Calculated properties

1. TaAgCu4 (F-43m): SevenNet-l3i5 (machine-learned potential) (remark: without LO-TO splitting) ω_max(Γ) 348 cm-1
2. C4H21NO6 (P2_1/m), P = 2 GPa: r²SCAN+D3(BJ) (remark: doubtful: two programs disagree under rVV10) hole effective mass (harmonic mean over directions) 3.640 mₑ
3. Cr2PtB2 (Immm): DFT-HSE06 (remark: not the ground state; doubtful) electronic density of states near the Fermi level (within about 0.2 eV) 0.360 states/eV per atom
4. VRuPd2 (P4/mmm): AM05 electronic density of states near the Fermi level (within about 0.2 eV) 0.846 states/eV per atom, avg. Fermi velocity v_F 3.050 10⁵ m/s
5. MgSc2SnO6 (P-6m2): DFT-HSE06 theoretical energy gap 2.66 eV
6. Au2In2S3Te (C2): SG4 (remark: doubtful) hole effective mass (harmonic mean over directions) 0.999 mₑ
7. IrCu (Pm-3m): PET-OMat-S (machine-learned potential) mean atomic volume 13.2 Å^3/atom
8. Zr3TiSe4 (Fdd2), -1.6% equibiaxial strain in (100): DFT-PBEsol electronic density of states near the Fermi level (within about 0.4 eV) 0.460 states/eV per atom, strain energy E_s 6.797 meV per atom, mean in-plane stress σ_∥ (positive = tensile) -3.659 GPa